AlN, nanosheet, -0.8% biaxial strain in its plane
functional: PET-OMat-S (machine-learned potential)
energy relative to the unstrained cell: 3.533 meV/atom
mean in-plane stress, positive in tension: -1.700 N/m

CoZnSiO₄ (#74), +1% biaxial strain in the (100) plane
functional: PET-OMat-S (machine-learned potential)
energy relative to the unstrained cell: 2.110 meV/atom
mean in-plane stress, positive in tension: 3.254 GPa

Pd₂TeSeS₂, nanosheet, +1% biaxial strain in its plane
functional: DFT (PBE)
energy relative to the unstrained cell: 1.739 meV/atom
mean in-plane stress, positive in tension: 0.530 N/m

SrCaTi2O6 (I-42m), +0.5% uniaxial strain along [110]
functional: CHGNet 0.3.0 (machine-learned potential)
energy relative to the unstrained cell: 0.183 meV/atom
uniaxial stress, positive in tension: 1.036 GPa

Hf₃Zr₂TiN₆ (#8), -1% uniaxial strain along [100]
functional: MACE-MPA-0 (machine-learned potential)
energy relative to the unstrained cell: 1.405 meV/atom
uniaxial stress, positive in tension: -3.947 GPa

cassiterite (SnO₂), +2.4% biaxial strain in the (110) plane
functional: LAK
energy relative to the unstrained cell: 21.71 meV/atom
mean in-plane stress, positive in tension: 11.71 GPa

RuCoNi₂ (#9), +2.4% uniaxial strain along [100], other dimensions held
functional: SevenNet-l3i5 (machine-learned potential)
energy relative to the unstrained cell: 6.709 meV/atom
uniaxial stress, positive in tension: 7.431 GPa

Ba3SnTi2O9 (P4/mmm), +1% biaxial strain in the (100) plane
functional: DFT (PBE)
energy relative to the unstrained cell: 2.467 meV/atom
mean in-plane stress, positive in tension: 2.832 GPa

SiGe (#186), -3% biaxial strain in the (11-20) plane
functional: GFN1-xTB (tight binding)
energy relative to the unstrained cell: 18.79 meV/atom
mean in-plane stress, positive in tension: -4.135 GPa

SnGe₃Si₈ (#156), +2% uniaxial strain along [0001]
functional: GFN1-xTB (tight binding)
energy relative to the unstrained cell: 3.305 meV/atom
uniaxial stress, positive in tension: 2.277 GPa

GaAl₂N₃ (#164), +1.2% biaxial strain in the (0001) plane
functional: SevenNet-l3i5 (machine-learned potential)
energy relative to the unstrained cell: 4.967 meV/atom
mean in-plane stress, positive in tension: 7.248 GPa

MoSe₂, nanosheet, +3% biaxial strain in its plane
functional: DFT (PBEsol)
energy relative to the unstrained cell: 22.61 meV/atom
mean in-plane stress, positive in tension: 3.845 N/m

CdZnTi₂O₆ (#146), +1% biaxial strain in the (0001) plane
functional: DFT-LDA
energy relative to the unstrained cell: 2.634 meV/atom
mean in-plane stress, positive in tension: 3.933 GPa

ScAl₃O₆ (#146), +3.6% uniaxial strain along [0001], other dimensions held
functional: DFT (PBEsol)
energy relative to the unstrained cell: 12.93 meV/atom
uniaxial stress, positive in tension: 12.25 GPa

cubic RbZnF₃, +1.5% shear strain between [110] and [001]
functional: DFT (PBE)
energy relative to the unstrained cell: 0.386 meV/atom
shear stress: 0.554 GPa

CsBa₂PI₂ (#187), +1.12% shear strain between [0001] and [11-20]
functional: PBE+D3
energy relative to the unstrained cell: 0.198 meV/atom
shear stress: 0.127 GPa

BaCaTi₂O₆ (#225), +1.5% biaxial strain in the (111) plane, other dimensions held
functional: r2SCAN meta-GGA
energy relative to the unstrained cell: 7.482 meV/atom
mean in-plane stress, positive in tension: 6.372 GPa

GaSe, nanosheet, -0.8% uniaxial strain along a shortest lattice vector
functional: DFT (PBEsol)
energy relative to the unstrained cell: 0.532 meV/atom
uniaxial stress, positive in tension: -0.585 N/m

Ti₈Si₅Ge₃ (#6), +2% biaxial strain in the (001) plane, other dimensions held
functional: DFT (PBEsol)
remark: doubtful
energy relative to the unstrained cell: 11.87 meV/atom

InAlSb₂ (#8), -0.75% biaxial strain in the (010) plane
functional: PET-MAD-S 1.6 (machine-learned potential)
energy relative to the unstrained cell: 1.125 meV/atom
mean in-plane stress, positive in tension: -0.721 GPa

WMoN₂ (#25), +3% biaxial strain in the (001) plane
functional: PET-OMAD-S (machine-learned potential)
energy relative to the unstrained cell: 33.62 meV/atom
mean in-plane stress, positive in tension: 17.98 GPa

Ni₂GeSi (#4), +1% biaxial strain in the (001) plane
functional: PET-OMat-S (machine-learned potential)
energy relative to the unstrained cell: 0.826 meV/atom
mean in-plane stress, positive in tension: 1.130 GPa

MgHgS₂ (#115), -2.4% biaxial strain in the (001) plane
functional: PET-MAD-S 1.6 (machine-learned potential)
energy relative to the unstrained cell: 3.921 meV/atom
mean in-plane stress, positive in tension: -1.084 GPa

PtCoO₂ delafossite, +1.5% biaxial strain in the (11-20) plane
functional: PET-OMAD-S (machine-learned potential)
energy relative to the unstrained cell: 7.340 meV/atom
mean in-plane stress, positive in tension: 7.667 GPa

Mg₂GeO₂S₂ (#8), +1.2% biaxial strain in the (001) plane
functional: MACE-MPA-0 (machine-learned potential)
energy relative to the unstrained cell: 1.669 meV/atom
mean in-plane stress, positive in tension: 1.389 GPa

CdHgSeTe (#156), -3% biaxial strain in the (0001) plane
functional: DFT (PBE)
energy relative to the unstrained cell: 13.63 meV/atom
mean in-plane stress, positive in tension: -2.165 GPa

CuSnO₂ (#99), -1.5% biaxial strain in the (001) plane
functional: DFT-LDA
energy relative to the unstrained cell: 5.227 meV/atom
mean in-plane stress, positive in tension: -3.202 GPa

In₂TeS (#46), +2.25% shear strain between [100] and [010]
functional: optB88-vdW
energy relative to the unstrained cell: 0.529 meV/atom
shear stress: 0.245 GPa

Li₆AsO₅Cl (#216), +2.25% biaxial strain in the (001) plane, other dimensions held
functional: SevenNet-l3i5 (machine-learned potential)
energy relative to the unstrained cell: 4.660 meV/atom
mean in-plane stress, positive in tension: 2.654 GPa

Pd (Fm-3m), -3% biaxial strain in the (001) plane, other dimensions held
functional: MACE-MPA-0 (machine-learned potential)
energy relative to the unstrained cell: 29.21 meV/atom
mean in-plane stress, positive in tension: -11.04 GPa

B1 NaBr, -3.6% biaxial strain in the (001) plane, other dimensions held
functional: CHGNet 0.3.0 (machine-learned potential)
energy relative to the unstrained cell: 10.48 meV/atom
mean in-plane stress, positive in tension: -1.676 GPa

Ge2Si (P3m1), -1.5% uniaxial strain along [11-20]
functional: PET-MAD-S 1.6 (machine-learned potential)
energy relative to the unstrained cell: 1.987 meV/atom
uniaxial stress, positive in tension: -1.889 GPa